Calculated properties

[r2SCAN] Ca2Ge7O16 (space group P-4b2): r2SCAN electronic dielectric constant = 3.30
[r2SCAN] MgSn(BO3)2 (space group R-3): r2SCAN electronic dielectric constant = 3.18
[r2SCAN] orthorhombic polyethylene (CH2): r2SCAN electronic dielectric constant = 2.59
[r2SCAN] InSnBr3 (space group R3c, no. 161): r2SCAN electronic dielectric constant = 4.46
[r2SCAN] orthorhombic perovskite CaZrS3: r2SCAN electronic dielectric constant = 8.23
[r2SCAN] BaHfSi3O9 (space group P-6c2, no. 188): r2SCAN electronic dielectric constant = 2.82
[r2SCAN] rhombohedral Sb2Se3 (space group R-3m, no. 166): r2SCAN electronic dielectric constant = 22.94 [lab value: Sb2Se3 (Sb2S3 type, Pnma): electronic permittivity 15.1 (single crystal, along c, 90 K, infrared reflectivity)]
[r2SCAN] Ba3SnO4 (space group Pmn2_1, no. 31): r2SCAN electronic dielectric constant = 4.57
[r2SCAN] ordered ZnTe0.5Se0.5 (space group R3m, no. 160): r2SCAN electronic dielectric constant = 7.24
[r2SCAN] YS2 (space group P2_1/c, no. 14): r2SCAN electronic dielectric constant = 8.62
[r2SCAN] wolframite InTaO4 (space group P2/c): r2SCAN electronic dielectric constant = 4.48
[r2SCAN] HfSiO4 (space group I4_1/amd, no. 141): r2SCAN electronic dielectric constant = 3.70 [lab value: HfSiO4 (phase not stated): electronic permittivity 3.8]
[r2SCAN] C6ON4 (space group P2_1/c, no. 14): r2SCAN electronic dielectric constant = 2.53
[r2SCAN] TiW2O8 (space group P2/c, no. 13): r2SCAN electronic dielectric constant = 5.53
[r2SCAN] RbZn4P3 (space group P4/mmm, no. 123): r2SCAN electronic dielectric constant = 8.50
[r2SCAN] ordered Ga0.5Al0.5Sb (space group P-4m2, no. 115): r2SCAN electronic dielectric constant = 12.54
[r2SCAN] Li3Zn(CO3)(PO4) (space group P2_1, no. 4): r2SCAN electronic dielectric constant = 2.61
[r2SCAN] SrIn2P2 (space group P63/mmc): r2SCAN electronic dielectric constant = 9.95
[r2SCAN] ordered Hg0.2Cd0.8S (space group R3m, no. 160): r2SCAN electronic dielectric constant = 6.19
[r2SCAN] 1T-ZrSe2 (space group P-3m1, no. 164): r2SCAN electronic dielectric constant = 10.65
[r2SCAN] BiAl(BO3)2 (space group R-3, no. 148): r2SCAN electronic dielectric constant = 3.92
[r2SCAN] In6MoO12 (space group R-3): r2SCAN electronic dielectric constant = 5.19
[r2SCAN] ordered Cs0.25Na0.75Li3GeO4 (space group I4/m, no. 87): r2SCAN electronic dielectric constant = 2.79
[r2SCAN] RbCOF3 (space group P2_1/c, no. 14): r2SCAN electronic dielectric constant = 1.98
[r2SCAN] In26AlP27 (space group F-43m, no. 216): r2SCAN electronic dielectric constant = 9.49
[r2SCAN] ordered AgInTe0.5S1.5 (space group C2, no. 5): r2SCAN electronic dielectric constant = 7.42
[r2SCAN] LiSb3O8 (space group C2/c): r2SCAN electronic dielectric constant = 4.02
[r2SCAN] Ag3SbS4 (space group Pmn2_1, no. 31): r2SCAN electronic dielectric constant = 7.95
[r2SCAN] Ga2Si3O9 (space group P63/mcm): r2SCAN electronic dielectric constant = 3.22
[r2SCAN] scheelite-type YVO4: r2SCAN electronic dielectric constant = 4.60
[r2SCAN] double perovskite Ba2MgWO6: r2SCAN electronic dielectric constant = 4.23
[r2SCAN] AgCuZnGeTe4 (space group I-4, no. 82): r2SCAN electronic dielectric constant = 12.95